Calculated properties

Formula	Symmetry	Case	Theory	Remark	a_iso(⁹¹Zr) [MHz]
monoclinic ZrO2	P21/c	vacancy of Zr, charge -1, spin 1/2, about C1 symmetry, nucleus: Zr with 7 O at 2.06 to 2.28 Å, 5.8 Å from the atom with the most spin	r2SCAN on HSE06 geometries	the state is in doubt; the isotropic part is numerically unsure by about 3 MHz; the isotropic part lacks core polarization; in a test radical the isotropic part was over 25% off the all-electron value	-0.83
ordered Hf₀.₅Zr₀.₅O₂	Pc	oxygen-site vacancy, polar orthorhombic phase, Hf and Zr in alternate (001) planes, charge -1, spin 1/2, on the O site with 2 Hf and 2 Zr at a mean 2.19 Å, about C1 symmetry, nucleus: Zr with 6 O at 2.10 to 2.26 Å, 3.33 Å from the atom with the most spin	HSE06	hardly checked against measurements for such a metal; much of the isotropic part may be the PAW potential's error; the isotropic part is numerically unsure by about 3 MHz; the orbital term is left out, and may be large; the isotropic part lacks core polarization	27.6
ZrSiO4	I41/amd	vacancy of Si, charge -1, spin 1/2, about C1 symmetry, nucleus: Zr with 8 O at 1.98 to 2.39 Å, 3.21 Å from the atom with the most spin	PBEsol on HSE06 geometries	the state is in doubt; the isotropic part is numerically unsure by about 3 MHz; the isotropic part lacks core polarization	3.41